formula & symmetry & system & theory & result \\
\hline
MgZn2S3 & Cmc21 & - & r²SCAN & highest polar LO phonon frequency 393 1/cm \\
GaAl3P4 & P-43m & electrons & HSE06 with spin–orbit coupling & Seebeck coefficient S at T = 600 K and doping concentration 1e+18 cm⁻³ -582 uV/K; Seebeck coefficient S at T = 600 K and doping concentration 1e+19 cm⁻³ -385 uV/K; Seebeck coefficient S at T = 600 K and doping concentration 1e+20 cm⁻³ -196 uV/K; Seebeck coefficient S at T = 600 K and doping concentration 1e+21 cm⁻³ -69 uV/K \\